DFT results

When ordered InP<sub>0.8</sub>As<sub>0.2</sub> (I-4m2, #119) (+1.5% (001) biaxial strain, out-of-plane dimension fixed) is calculated with GFN1-xTB (tight binding), the strain energy E<sub>s</sub> is 4.927 meV per atom and the ⟨σ<sub>∥</sub>⟩ (tension positive) is 1.929 GPa.
We ran MACE-MPA-0 (machine-learned potential) on T2-B<sub>2</sub>SiV<sub>5</sub> (ε_[110] = +3%, uniaxial) and found that its strain energy E<sub>s</sub> is 10.33 meV per atom and its uniaxial stress (+ tensile, − compressive) is 9.675 GPa.